Simulation summary

Within GW (G0W0@r²SCAN), Mg3CaSe4 [Cm, no. 8] (under 1 GPa pressure) is found to have a theoretical direct band gap of 3.407 eV. Within PET-MAD-S 1.6 (machine-learned potential), Ag2Au4La [I4/mmm, no. 139] is found to have a VRH shear modulus G of 28.07 GPa, a Young's modulus E in the Hill approximation of 76.61 GPa, an elastic modulus C11 of 130.8 GPa, an elastic modulus C12 of 82.88 GPa, an elastic modulus C13 of 64.97 GPa and an elastic modulus C33 of 163.7 GPa. Within PBEsol+D3(BJ), Ag4NaI5 [I4/mmm, no. 139] is found to have an enthalpy of formation of -0.71 eV atom⁻¹. Within DFT (r2SCAN), MgPb3Se3Te [R3m] (remark: without LO-TO splitting) is found to have a top zone-centre optical mode of 280 1/cm. Mo3Ta4 [R-3m, no. 166] was studied in DFT (PBEsol), where its elastic modulus C33 equals 345.6 GPa, its elastic modulus C44 equals 106.4 GPa, its Poisson's ratio (Voigt–Reuss–Hill average) equals 0.342, its isotropic aggregate VP equals 4.925 km/s, its polycrystalline shear wave velocity equals 2.415 km/s and its Debye temperature from elastic constants equals 317.2 K. BaGa6 [P4/mmm] was studied in PET-MAD-S 1.6 (machine-learned potential), where its B0 equals 49 GPa. Within TASK, HfAg3NaS4 [P-43m, no. 215] is found to have a conduction-band effective mass of 0.38 m0. Within PET-OMAD-S (machine-learned potential), PbSiGe6 [I-4, no. 82] ((001) biaxial strain, ε = +2%) (remark: without LO-TO splitting) is found to have a top zone-centre optical mode of 338 1/cm.